IrSc2Ba3O9 (No. 71) by HSE06 => calculated smallest direct gap 1.66 eV